Within RPBE on r2SCAN geometries, solute In atoms in VN (No. 187) (rich limits set by the pure elements or spontaneous vacancies, ignoring other compounds) (remark: the same calculation in r2SCAN missed its lab check; a structure wasn't relaxed in its final electronic state; this route is in doubt) is found to have an equilibrium activation energy for diffusion by the V vacancy mechanism, relative to its most stable site (V-rich limit) of 5.83 eV, an activation energy for N-vacancy-mediated diffusion at equilibrium under V-rich conditions, referenced to the most stable site of 7.14 eV, an activation energy for V-vacancy-mediated diffusion at equilibrium under N-rich conditions, referenced to the most stable site of 3.88 eV and an equilibrium activation energy Q for diffusion via N vacancies in the N-rich limit, measured from its lowest-energy site of 12.98 eV.
Within r²SCAN, solute Ir atoms in V₂N (No. 162) (rich limits set by the pure elements or spontaneous vacancies, ignoring other compounds) (remark: this method missed its lab check) is found to have an equilibrium activation energy for diffusion by the V vacancy mechanism, relative to its most stable site (V-rich limit) of 4.86 eV and an activation energy for V-vacancy-mediated diffusion at equilibrium under N-rich conditions, referenced to the most stable site of 3.22 eV.